{"compound": "gas-phase reaction SiH3N(CH3)2 + Ga(CH3)3 → SiH2(CH3)(N(CH3)2) + GaH(CH3)2", "method": "PBE0-D3(BJ)//ωB97X-D3(BJ)", "remark": "not checked against measurements", "activation enthalpy at 298 K relative to the separated reactants on the singlet surface [kJ mol⁻¹]": 61.9}
{"compound": "α-cristobalite SiO2(101) with 4.9 single silanols per nm²", "system": "band of the scissor of OH2 bonded to Y (one mode per cell) at the reacting site after the step Y-O-H* + HfCl4 → Y-O-HfCl3* + HCl (earlier: YCp3 binds at O-H and loses Cp as CpH, then H2O replaces the grafted group's Cp with OH, releasing CpH (twice)), 1.6 nm² cell", "method": "PBEsol", "remark": "not checked against measurements; another conformer than in r2SCAN+rVV10; one OH had gained or lost an atom beforehand, which the equation doesn't show; the product may have lower forms", "surface-normal component of the infrared intensity per cell [km/mol]": 14}
{"compound": "amorphous InGaO_x (In/Ga = 1/1)", "system": "O atom (bonded to 2 In and 1 Ga; 2.99 Å from the defect) at an O vacancy (charge 0; the missing O was bonded to 3 Ga; nearest metals Ga at 1.4 Å, Ga at 1.9 Å, Ga at 2.3 Å, In at 3.4 Å and Ga at 3.7 Å)", "method": "HSE06 on r2SCAN geometries", "remark": "such values missed their lab check; a learned potential made the glass", "nuclear quadrupole coupling constant C_Q of ¹⁷O [MHz]": 4.89}
{"compound": "Si(001)-(2×1) surface terminated with hydrogen except at the reaction site", "system": "band of the Ge-H stretch of GeH bonded to Ge and two Si (one mode per cell) at the reacting site after the step Ge2H6(g) → Ge2H5* + H* (at the two atoms of one dimer (bare Ge and bare Ge)), slab model with a cell area of 2.4 nm²", "method": "r2SCAN+rVV10", "remark": "the product may have lower forms", "mean bond distance of the stretching bonds [angstrom]": 1.539, "bond-parallel Cartesian force constant k_∥ between the two bonded atoms [eV/Å²]": 15.1}
{"compound": "ZrSiO4", "space_group": "I41/amd", "system": "interstitial Ru, with the pure elements as reservoirs", "method": "HSE06", "remark": "a lower state may be missing; a hybrid suits this metal reservoir poorly; not checked against measurements", "defect formation energy ΔH_D,q (q = 0, E_F = E_V) [eV]": 6.01, "defect formation energy ΔH_D,q (q = -2, E_F = E_V) [eV]": 16.16}
{"compound": "monoclinic HfO2", "system": "Ba–Ta defect pair (Ba_Hf–Ta_Hf), charge -2, spin 1/2, about C1 symmetry, nucleus: Hf with 7 O at 2.04 to 2.23 Å, 3.38 Å from the atom with the most spin", "method": "HSE06", "remark": "hardly checked against measurements for such a metal; the isotropic part lacks core polarization", "isotropic hyperfine coupling constant of ¹⁷⁷Hf [MHz]": 20.2, "¹⁷⁷Hf anisotropic hyperfine parameter b (A∥ = a + 2b) [MHz]": -0.36}
{"compound": "isolated slab with 6 metal-atom layers built from bulk P21/c ZrO2 in the (-111) orientation", "system": "bare, Al_Zr (1) and F_O (1) per 44 Å² cell, both in the outermost cation layer", "method": "r2SCAN+rVV10", "remark": "not checked against measurements", "mean effective co-ordination number of aluminum": 5.0, "mean distance from Al to its bonded neighbours [angstrom]": 1.875, "mean QTAIM charge of Al [e]": 2.50, "mean cation-only coordination number of F": 2, "mean distance from F to its bonded neighbours [angstrom]": 2.240, "mean QTAIM charge of F [e]": -0.80}
{"compound": "amorphous GaZnO_x (Ga/Zn = 2/1)", "system": "O atom (bonded to 1 Ga and 2 Zn; 2.79 Å from the defect) at interstitial H (charge -1; as a hydroxyl; nearest metals Zn at 2.3 Å, Ga at 2.5 Å, Ga at 3.1 Å, Zn at 3.4 Å and Ga at 3.4 Å)", "method": "HSE06 on r2SCAN geometries", "remark": "such values missed their lab check; a learned potential made the glass; metals trap two of the electrons", "nuclear quadrupole coupling constant C_Q of ¹⁷O [MHz]": 6.15}
{"compound": "TiSi2", "space_group": "Cmcm, No. 63", "system": "Zn atom occupying a Ti lattice site", "method": "r2SCAN", "remark": "not checked against measurements", "Zn impurity formation energy, referenced to bulk Zn and bulk Ti [eV]": 4.34}
{"compound": "Mo2C", "space_group": "Pbcn", "system": "Bi on C's site, rich limits set by the pure elements or spontaneous vacancies, ignoring other compounds", "method": "PBEsol on r2SCAN geometries", "remark": "not checked against measurements", "dissolution energy of Bi from bulk Bi (Mo-rich) [eV]": 8.35, "dissolution energy of Bi from bulk Bi (C-rich) [eV]": 8.95}
{"compound": "cubic Y2O3", "system": "Ni atom occupying an Y lattice site, Y site with O coordination number 6 and average bond distance 2.28 Å, supercell moment 1 μB for charge +2, 0 μB for charge +1, metastable atomic arrangement for charge +2", "method": "HISS", "remark": "the same atoms are lower as another defect; such values missed their lab check", "vertical emission energy for radiative capture of an electron by the defect in charge state +2 [eV]": 4.45}
{"compound": "thermal atomic layer deposition of Ru on Ru(10-11) using Ru(EtCp)2 and O3", "system": "doses: 10 Pa for 2 s then 100 Pa for 10 s, with 5 s purges", "method": "a mean-field microkinetic model on RPBE//rev-vdW-DF2 (worse than guessing on published processes)", "remark": "this model missed its lab check; the model has no sink for the precursor's carbon, so any that stays limits growth; saturation is unsure, as dense layers rebuild the surface; etching; that may be false, as this functional puts deposition too far uphill; etching may be this functional's error", "net growth per cycle of ruthenium at a deposition temperature of 400 °C [atoms/nm²]": -0.51}